DFT results

r²SCAN predicts that an O atom (bonded to 1 In, 1 Ga and 1 Zn; 2.61 Å from the defect) at interstitial H (charge +1; as a hydroxyl; nearest metals Ga at 2.4 Å, In at 2.6 Å, Zn at 2.8 Å, Ga at 3.2 Å and Zn at 3.3 Å) in amorphous InGaZnO4 with a low mass density of 4.75 g cm⁻³ (remark: not checked against measurements; a learned potential made the glass; without the cell's charged background, about 0.2 eV higher per unit of positive charge; with the core hole its sign may differ) has an initial-state O 1s core-level binding energy shift relative to the O average in the defect-free film of -0.32 eV and a defect-induced initial-state shift in the O 1s binding energy of the same atom of 0.29 eV.
r²SCAN gives an O atom (bonded to 3 In and 1 Zn; 2.64 Å from the defect) at interstitial H (charge -1; as H on metal; nearest metals Zn at 1.6 Å, In at 2.1 Å, Ga at 2.7 Å, In at 2.8 Å and In at 3.3 Å) in amorphous In-Ga-Zn oxide (In:Ga:Zn = 2:2:1) (remark: not checked against measurements; a learned potential made the glass; usually not the lowest form at this charge; includes a lasting rearrangement of the glass; without the cell's charged background, about 0.2 eV higher per unit of positive charge; with the core hole its sign may differ) an initial-state O 1s core-level binding energy shift relative to the O average in the defect-free film of 0.13 eV and a defect-induced initial-state shift in the O 1s binding energy of the same atom of -0.03 eV.
r²SCAN predicts that an O atom (bonded to 2 Ga; 2.92 Å from the defect) at an O vacancy holding one H (charge +1; as H on metal; the missing O was bonded to 3 Ga; nearest metals Ga at 1.9 Å, Ga at 2.2 Å, Ga at 2.3 Å, Ga at 3.3 Å and Ga at 3.7 Å) in amorphous Ga2O3 (remark: not checked against measurements; a learned potential made the glass; without the cell's charged background, about 0.2 eV higher per unit of positive charge; with the core hole its sign may differ) has an initial-state O 1s core-level binding energy shift relative to the O average in the defect-free film of -0.40 eV and a defect-induced initial-state shift in the O 1s binding energy of the same atom of 0.13 eV.
r²SCAN predicts that an O atom (bonded to 2 In and 1 Ga; 3.78 Å from the defect) at interstitial H (charge +1; as a hydroxyl; nearest metals Ga at 2.4 Å, In at 2.4 Å, Zn at 2.5 Å, Ga at 2.6 Å and Ga at 2.9 Å) in amorphous In-Ga-Zn-O (In:Ga:Zn = 2:3:1) (remark: not checked against measurements; a learned potential made the glass; without the cell's charged background, about 0.2 eV higher per unit of positive charge; with the core hole its sign may differ) has an initial-state O 1s core-level binding energy shift relative to the O average in the defect-free film of -0.01 eV and a defect-induced initial-state shift in the O 1s binding energy of the same atom of 0.21 eV.
r²SCAN predicts that an O atom (bonded to 1 In and 3 Ga; 2.74 Å from the defect) at interstitial H (charge -1; as H on metal; nearest metals Ga at 1.6 Å, Zn at 1.8 Å, Ga at 3.0 Å, Ga at 3.3 Å and Zn at 3.4 Å) in amorphous In-Ga-Zn-O (In:Ga:Zn = 1:3:2) (remark: not checked against measurements; a learned potential made the glass; usually not the lowest form at this charge; without the cell's charged background, about 0.2 eV higher per unit of positive charge; with the core hole its sign may differ) has an initial-state O 1s core-level binding energy shift relative to the O average in the defect-free film of -0.04 eV and a defect-induced initial-state shift in the O 1s binding energy of the same atom of -0.30 eV.
r²SCAN gives an O atom (bonded to 2 In and 2 Zn; 2.90 Å from the defect) at interstitial H (charge +1; as a hydroxyl; nearest metals Zn at 2.3 Å, Zn at 2.5 Å, In at 2.5 Å, In at 2.7 Å and In at 2.9 Å) in amorphous In-Ga-Zn-O (In:Ga:Zn = 5:1:6) (remark: not checked against measurements; a learned potential made the glass; without the cell's charged background, about 0.2 eV higher per unit of positive charge; with the core hole its sign may differ) an initial-state O 1s core-level binding energy shift relative to the O average in the defect-free film of 0.23 eV and a defect-induced initial-state shift in the O 1s binding energy of the same atom of 0.17 eV.
r²SCAN gives an O atom (bonded to 2 In and 1 Zn; to 2 In and 2 Zn without the defect; 2.44 Å from the defect) at an O vacancy holding two H (charge +2; as one H on metal and a hydroxyl; the missing O was bonded to 2 In and 2 Zn; nearest metals Zn at 1.8 Å, Zn at 2.3 Å, In at 2.5 Å, In at 2.6 Å and Zn at 2.8 Å) in amorphous In-Zn oxide (In:Zn = 1:3) (remark: not checked against measurements; a learned potential made the glass; without the cell's charged background, about 0.2 eV higher per unit of positive charge; with the core hole its sign may differ) an initial-state O 1s core-level binding energy shift relative to the O average in the defect-free film of -0.09 eV and a defect-induced initial-state shift in the O 1s binding energy of the same atom of -0.18 eV.
r²SCAN gives an O atom (bonded to 3 In; 3.86 Å from the defect) at interstitial H (charge +1; as a hydroxyl; nearest metals In at 2.7 Å, In at 2.7 Å, In at 2.8 Å, In at 3.2 Å and Ga at 3.4 Å) in amorphous In-Ga-Zn-O (In:Ga:Zn = 2:1:1) (remark: not checked against measurements; a learned potential made the glass; without the cell's charged background, about 0.2 eV higher per unit of positive charge; with the core hole its sign may differ) an initial-state O 1s core-level binding energy shift relative to the O average in the defect-free film of -0.40 eV and a defect-induced initial-state shift in the O 1s binding energy of the same atom of 0.10 eV.
r²SCAN gives an O atom (bonded to 3 Ga; 3.13 Å from the defect) at an O vacancy (charge 0; the missing O was bonded to 2 Ga and 1 Zn; nearest metals Zn at 1.6 Å, Ga at 1.6 Å, Ga at 1.6 Å, Ga at 3.1 Å and Ga at 3.3 Å) in amorphous In-Ga-Zn-O (In:Ga:Zn = 1:2:1) (remark: not checked against measurements; a learned potential made the glass; with the core hole its sign may differ) an initial-state O 1s core-level binding energy shift relative to the O average in the defect-free film of 0.03 eV and a defect-induced initial-state shift in the O 1s binding energy of the same atom of -0.19 eV.
r²SCAN predicts that an O atom (bonded to 1 In, 1 Ga and 2 Zn; 2.77 Å from the defect) at an O vacancy holding one H (charge -1; as H on metal; the missing O was bonded to 2 In and 1 Zn; nearest metals Ga at 1.1 Å, Zn at 1.8 Å, Zn at 2.0 Å, In at 3.3 Å and Zn at 3.4 Å) in amorphous In-Ga-Zn-O (In:Ga:Zn = 3:1:1) (remark: not checked against measurements; a learned potential made the glass; it may ionize in a larger cell; metals trap two of the electrons, and in HSE06 such forms are almost never as stable as charge +1; without the cell's charged background, about 0.2 eV higher per unit of positive charge; with the core hole its sign may differ) has an initial-state O 1s core-level binding energy shift relative to the O average in the defect-free film of 0.30 eV and a defect-induced initial-state shift in the O 1s binding energy of the same atom of -0.17 eV.
r²SCAN predicts that an O atom (neighbours Zn at 1.88 Å (which has 4 O), Zn at 2.14 Å (4 O), In at 2.16 Å (6 O), In at 2.23 Å (5 O); 2.4 Å from the defect) at interstitial H (charge -1; as H on metal; nearest metals Zn at 1.8 Å, In at 1.9 Å, In at 2.8 Å, Zn at 3.1 Å and Ga at 3.3 Å) in amorphous In-Ga-Zn oxide (In:Ga:Zn = 3:1:2) (remark: not checked against measurements; a learned potential made the glass; usually not the lowest form at this charge; without the cell's charged background, about 0.2 eV higher per unit of positive charge; with the core hole its sign may differ) has an initial-state O 1s core-level binding energy shift relative to the O average in the defect-free film of -0.16 eV and a defect-induced initial-state shift in the O 1s binding energy of the same atom of -0.68 eV.
r²SCAN gives an O atom (bonded to 4 Zn; 3.07 Å from the defect) at interstitial H (charge -1; as H on metal; nearest metals Zn at 1.6 Å, In at 2.0 Å, Zn at 2.8 Å, Zn at 3.5 Å and Zn at 3.6 Å) in amorphous In-Ga-Zn-O (In:Ga:Zn = 2:1:2) (remark: not checked against measurements; a learned potential made the glass; usually not the lowest form at this charge; without the cell's charged background, about 0.2 eV higher per unit of positive charge; with the core hole its sign may differ) an initial-state O 1s core-level binding energy shift relative to the O average in the defect-free film of -0.20 eV and a defect-induced initial-state shift in the O 1s binding energy of the same atom of -0.04 eV.
r²SCAN predicts that an O atom (bonded to 4 Zn; 3.25 Å from the defect) at an O vacancy (charge 0; the missing O was bonded to 4 Zn; nearest metals Zn at 1.6 Å, Zn at 1.7 Å, Zn at 1.7 Å, Zn at 1.9 Å and Zn at 3.7 Å) in amorphous gallium zinc oxide with an atomic Ga:Zn ratio of 1:5 (remark: not checked against measurements; a learned potential made the glass; with the core hole its sign may differ) has an initial-state O 1s core-level binding energy shift relative to the O average in the defect-free film of 0.01 eV and a defect-induced initial-state shift in the O 1s binding energy of the same atom of 0.00 eV.
PBEsol on HSE06 geometries predicts that the model's only O atom bonded to two Hf, one Ga and one In in the amorphous HfO2 in a stack of amorphous HfO2/amorphous InGaZnO4 heterostructure (remark: atoms' shifts narrowly missed their lab check; one small model of the interface; the band offset between the layers probably has the wrong sign) has an initial-state O 1s core-level shift relative to the mean line inside amorphous InGaZnO4 of -0.34 eV.
r²SCAN predicts that an O atom (bonded to 3 In; 3.09 Å from the defect) at an O vacancy (charge 0; the missing O was bonded to 3 In; nearest metals In at 1.9 Å, In at 2.4 Å, In at 3.1 Å, In at 3.7 Å and In at 3.8 Å) in amorphous In2O3 (remark: not checked against measurements; a learned potential made the glass; the structure isn't a minimum in HSE06; it may ionize in a larger cell; includes a lasting rearrangement of the glass; with the core hole its sign may differ) has an initial-state O 1s core-level binding energy shift relative to the O average in the defect-free film of -0.61 eV and a defect-induced initial-state shift in the O 1s binding energy of the same atom of -0.06 eV.
r²SCAN gives an O atom (bonded to 2 In and 1 Ga; 2.52 Å from the defect) at interstitial H (charge -1; as H on metal; nearest metals Ga at 1.7 Å, Ga at 2.2 Å, In at 2.3 Å, In at 2.9 Å and Ga at 3.1 Å) in amorphous indium gallium oxide with an atomic In:Ga ratio of 1:1 (remark: not checked against measurements; a learned potential made the glass; usually not the lowest form at this charge; includes a lasting rearrangement of the glass; without the cell's charged background, about 0.2 eV higher per unit of positive charge; with the core hole its sign may differ) an initial-state O 1s core-level binding energy shift relative to the O average in the defect-free film of -0.30 eV and a defect-induced initial-state shift in the O 1s binding energy of the same atom of -0.31 eV.
r²SCAN predicts that an O atom (bonded to 2 Ga and 1 Zn; 2.85 Å from the defect) at an O vacancy (charge 0; the missing O was bonded to 2 In and 2 Ga; nearest metals Ga at 1.5 Å, Ga at 1.7 Å, In at 2.3 Å, In at 2.4 Å and Ga at 3.4 Å) in amorphous In-Ga-Zn oxide (In:Ga:Zn = 4:1:1) (remark: not checked against measurements; a learned potential made the glass; the structure isn't a minimum in HSE06; with the core hole its sign may differ) has an initial-state O 1s core-level binding energy shift relative to the O average in the defect-free film of -0.14 eV and a defect-induced initial-state shift in the O 1s binding energy of the same atom of 0.06 eV.
r²SCAN gives an O atom (bonded to 1 In, 2 Ga and 1 Zn; 2.98 Å from the defect) at interstitial H (charge -1; as H on metal; nearest metals Zn at 1.6 Å, Zn at 2.0 Å, Ga at 2.5 Å, In at 3.2 Å and In at 3.2 Å) in amorphous In-Ga-Zn-O (In:Ga:Zn = 4:2:3) (remark: not checked against measurements; a learned potential made the glass; usually not the lowest form at this charge; without the cell's charged background, about 0.2 eV higher per unit of positive charge; with the core hole its sign may differ) an initial-state O 1s core-level binding energy shift relative to the O average in the defect-free film of 0.35 eV and a defect-induced initial-state shift in the O 1s binding energy of the same atom of -0.08 eV.
r²SCAN gives an O atom (bonded to 1 In, 1 Ga and 1 Zn; 2.97 Å from the defect) at an O vacancy holding one H (charge +1; as H on metal; the missing O was bonded to 1 In, 1 Ga and 2 Zn; nearest metals Zn at 2.0 Å, Zn at 2.0 Å, In at 2.2 Å, Ga at 2.5 Å and Zn at 3.4 Å) in amorphous In-Ga-Zn-O (In:Ga:Zn = 1:1:2) (remark: not checked against measurements; a learned potential made the glass; without the cell's charged background, about 0.2 eV higher per unit of positive charge; with the core hole its sign may differ) an initial-state O 1s core-level binding energy shift relative to the O average in the defect-free film of 0.37 eV and a defect-induced initial-state shift in the O 1s binding energy of the same atom of 0.22 eV.
r²SCAN gives an O atom (neighbours Zn at 1.96 Å (which has 4 O), Zn at 2.02 Å (4 O), In at 2.26 Å (5 O), In at 2.27 Å (6 O); 2.52 Å from the defect) at an O vacancy (charge +2; the missing O was bonded to 2 In and 1 Zn; nearest metals In at 2.1 Å, Zn at 2.2 Å, In at 2.3 Å, Zn at 2.9 Å and In at 2.9 Å) in amorphous indium zinc oxide with an atomic In:Zn ratio of 1:1 (remark: not checked against measurements; a learned potential made the glass; without the cell's charged background, about 0.2 eV higher per unit of positive charge; with the core hole its sign may differ) an initial-state O 1s core-level binding energy shift relative to the O average in the defect-free film of 0.46 eV and a defect-induced initial-state shift in the O 1s binding energy of the same atom of 0.69 eV.